{"compound": "F-decorated V_O near the interface between amorphous SiO₂ and the (2̄01) face of β-Ga₂O₃", "system": "1.0 Å into the β-Ga2O3 from interface 1", "method": "TASK", "remark": "one site in one model; shallow levels aren't counted", "stable charge with the Fermi level at the VBM of β-Ga2O3 [e]": 1, "stable charge with the Fermi level at the CBM of β-Ga2O3 [e]": -1}